{"compound": "In₂GaAsSb₂", "space_group": "#156", "method": "PET-OMat-S (machine-learned potential)", "lowest q = 0 optical phonon frequency ν_opt (minus sign if imaginary) [cm-1]": 32.37}
{"compound": "TaP4", "space_group": "C2/c", "method": "MACE-MPA-0 (machine-learned potential)", "lowest q = 0 optical phonon frequency ν_opt (minus sign if imaginary) [cm-1]": 54.03}
{"compound": "PtNiSi", "space_group": "#119", "method": "SevenNet-0 (machine-learned potential)", "lowest q = 0 optical phonon frequency ν_opt (minus sign if imaginary) [cm-1]": 187.3}
{"compound": "Al₂CS", "space_group": "#156", "method": "PBE", "lowest q = 0 optical phonon frequency ν_opt (minus sign if imaginary) [cm-1]": 147.8}